First-principles data

Task: estimate the B1WC result for the Mo$_{\mathrm{Si}}$ defect in β-Y$_2$Si$_2$O$_7$ [#12] (1 in 6).
Answer: calculated HOMO-LUMO gap 2.906 eV, total spin magnetic moment of the cell 2 μ_B and largest local magnetic moment (spin contribution) 1.571 μ_B

Q: What does HSE06 hybrid DFT give for the Ta$_{\mathrm{Pb}}$ defect in lead oxide PbO [#129] (12.5% Ta)?
A: The calculated HOMO-LUMO gap is 0.000 eV.

Q: What does WC give for In substituting for Pb (site 3 of 3) in Pb3SSeTe [Imm2] (6.67% In)?
A: The calculated HOMO-LUMO gap is 0.000 eV.

Q: What does rVV10 give for a neutral Ga vacancy (site 4 of 7) in Ga7AlTeSe7 [P3m1] (48-atom cell)?
A: The calculated HOMO-LUMO gap is 0.000 eV.

Q: What does DFT (PBEsol) give for the Ti$_{\mathrm{Zr}}$ defect (next to 6 S) in a sheet of Hf$_3$Zr$_2$S$_8$Te$_2$ (1 in 4)?
A: The calculated HOMO-LUMO gap is 0.000 eV.

Task: estimate the r2SCAN meta-GGA result for the Ta$_{\mathrm{Zn}}$ defect in stannite Cu$_2$ZnGeTe$_4$ (1 in 4).
Answer: calculated HOMO-LUMO gap 0.000 eV

Q: What does HSE06 hybrid DFT give for the Va$_{\mathrm{P}}^{0}$ defect (site 1 of 3) in Al$_4$B$_3$P$_3$As$_4$ [#160] (56-atom cell)?
A: The calculated HOMO-LUMO gap is 0.000 eV.

Q: What does r2SCAN meta-GGA give for the titanium bismuth iron oxide TiBi$_2$FeO$_6$ [#146]?
A: The calculated HOMO-LUMO gap is 0.539 eV.

Q: What does WC give for a neutral As-on-Ru antisite (next to 2 As and 4 P) in RuAsP [P2/m] (24-atom cell)?
A: The calculated HOMO-LUMO gap is 0.000 eV.

Q: What does vdW-DF-C09 give for the Va$_{\mathrm{Nb}}^{0}$ defect (site 4 of 4) in tantalum niobium phosphide TaNb$_2$P$_3$ [#8] (48-atom cell)?
A: The calculated HOMO-LUMO gap is 0.000 eV.

Q: What does r²SCAN+rVV10 give for the lanthanum cobalt carbide LaCoC$_2$ [#9]?
A: The calculated HOMO-LUMO gap is 0.000 eV.

Task: estimate the HSE06 hybrid DFT result for a neutral In-on-Sb antisite in In3GaAs3Sb [P1] (32-atom cell).
Answer: calculated HOMO-LUMO gap 0.052 eV

Task: estimate the DFT (PBEsol) result for the As$_{\mathrm{Se}}$ defect in francium palladium selenide Fr$_2$PdSe$_2$ [#71] (1 in 14).
Answer: calculated HOMO-LUMO gap 0.028 eV

Q: What does DFT (PBEsol) give for the Ge$_{\mathrm{N}}$ defect (site 5 of 6) in barium nitride BaN$_6$ [#11] (1 in 48)?
A: The calculated HOMO-LUMO gap is 0.286 eV.

Q: What does HSE06 hybrid DFT give for the F$_{\mathrm{i}}^{0}$ defect in Al$_4$N$_3$P [#6] (32-atom cell)?
A: The calculated HOMO-LUMO gap is 0.000 eV.

Task: estimate the DFT (PBEsol) result for intermetallic La$_5$Ru$_3$Al$_2$ [#199].
Answer: calculated HOMO-LUMO gap 0.000 eV